Computed values

Task: estimate the DFT-LDA result for La2Co2Ga (R-3m, #166) (on the lattice of La2Co2Si).
Answer: density of states within about 0.2 eV of the Fermi level 1.114 states/eV per atom

Task: estimate the DFT-LDA result for AgBaOH (P4/nmm, #129).
Answer: density of states within about 0.2 eV of the Fermi level 0.122 states/eV per atom

Q: What does r2SCAN meta-GGA give for CmPt2 (Fd-3m, #227) (+1% uniaxial strain along [111], other dimensions held)?
A: The density of states within about 0.2 eV of the Fermi level is 0.397 states/eV per atom, the spin polarisation near the Fermi level is 21.37 % and the largest spin moment on one atom is 6.591 μB.

Task: estimate the r²SCAN+D4 result for Ba2GaO4 (I4/mmm, #139).
Answer: density of states within about 0.2 eV of the Fermi level 1.251 states/eV per atom

Q: What does HLE17 give for Ni3Au2Ga (Cmmm)?
A: The density of states within about 0.2 eV of the Fermi level is 0.352 states/eV per atom.

Q: What does r²SCAN+rVV10 give for Ti7Ni (Im-3m)?
A: The density of states within about 0.2 eV of the Fermi level is 1.895 states/eV per atom.

Task: estimate the GGA-PBEsol result for NaZn4As3 (R-3m, #166) (-1.6% uniaxial strain along [11-20]).
Answer: density of states within about 0.2 eV of the Fermi level 0.065 states/eV per atom, energy relative to the unstrained cell 1.494 meV/atom and uniaxial stress, positive in tension -1.384 GPa

Task: estimate the TM result for Au3AgSn3 (Cm, #8) (+1% biaxial strain in the (100) plane).
Answer: density of states within about 0.2 eV of the Fermi level 0.363 states/eV per atom and mean in-plane stress, positive in tension 0.935 GPa

Q: What does DFT-LDA give for V2MoSe4Te2 (P-6m2, #187) (remark: doubtful: the smearing may have much effect on the result)?
A: The density of states within about 0.2 eV of the Fermi level is 0.707 states/eV per atom, the spin polarisation near the Fermi level is -14.68 % and the largest spin moment on one atom is 0.438 μB.

Q: What does LDA (VWN) give for Rb (I41/amd)?
A: The density of states within about 0.2 eV of the Fermi level is 0.856 states/eV per atom and the mean Fermi velocity is 6.509 10⁵ m/s.

Q: What does WC give for ScPt5Sb (P4/mmm, #123) (at 4.5 GPa)?
A: The density of states within about 0.2 eV of the Fermi level is 0.160 states/eV per atom.

Task: estimate the GGA-PBEsol result for LiYbSn (P-6m2, #187).
Answer: density of states within about 0.2 eV of the Fermi level 0.410 states/eV per atom